First-principles data

Task: estimate the GGA-PBEsol result for rhenium diffusion in bulk face-centered cubic iridium (remark: the same calculation in r2SCAN missed its lab check).
Answer: energy of the substitutional Re above the most stable state of Re there 0.00 eV